With MACE-MPA-0 (machine-learned potential), we obtain for Co2AgNi6Cu6 (Fmm2) a polycrystalline transverse sound velocity of 2.668 km s⁻¹ and an elastic Debye temperature θD of 390.5 K.
Calculations on the (111) facet of L12 Rh3Nb (4.4 Å film) with DFT (PBEsol) yield a density of states within about 0.2 eV of the Fermi energy of 1.137 states/eV per atom.
With PET-MAD-S 1.6 (machine-learned potential), we obtain for a neutral As_i center in Fr3As (P63/mmc, #194) (24-atom cell, As-rich) a ΔEf of -0.98 eV.
Calculations on a neutral V_Rb center in Bi2Mg2KRb (P4mm, #99) (24-atom cell) with DFT (r2SCAN) yield an average outward displacement of the defect's nearest neighbors of -0.030 angstrom and a maximum atomic displacement in the host lattice of 0.143 angstrom.
Calculations on a neutral V_Rh center (site 3 of 3) in Rh4YSr2Sb3 (P-4m2, #115) (30-atom cell, from the pure elements) with r²SCAN+SOC (remark: doubtful: it includes the strain energy of another functional's geometry) yield a ΔEf of 0.91 eV.
Calculations on Ru3Sr2BaO9 (R3m, #160) with MS1 (remark: doubtful: it includes the strain energy of another functional's geometry) yield an alloy formation enthalpy from the R-3m parent compounds BaRuO3 and SrRuO3 of 3.052 meV/atom.
With DFT (r2SCAN), we obtain for a S_N center in Nb2CN (Imm2, #44) (12.5% S) an a of 3.028 angstrom, a b-axis lattice constant of 5.783 angstrom, a c-axis length of 5.244 angstrom, a ⟨dNN⟩ (dopant site, 6-fold coordination) of 2.385 angstrom and a relative variation of the volume per atom of 2.692 %.
With DFT (PBEsol), we obtain for the (100) facet of GaPt2SrGe (P4/nmm, #129) (4.3 Å film) (remark: doubtful) a density of states within about 0.2 eV of the Fermi energy of 0.431 states/eV per atom.
Calculations on a neutral Ge vacancy in GeSiO4 (P-421m) (24-atom cell, from the pure elements) with PBEsol+D3 (remark: doubtful: it includes the strain energy of another functional's geometry) yield a ΔEf of 11.38 eV.
With hybrid DFT (HSE06), we obtain for an I_Cl center (site 2 of 4) in Sc5CCl8 (C2/m, #12) (1 in 16) a substitution energy E_sub of 1.48 eV.
Calculations on the (100) facet of InCo2Nb2 (P4/mbm, #127) (10.5 Å film) with MS0 (remark: doubtful: it includes the strain energy of another functional's geometry) yield a surface energy per unit area of 2.32 J m⁻².
Calculations on Ca2BN2F (Pnma) with hybrid DFT (HSE06) yield a calculated direct gap Eg,dir of 4.133 eV.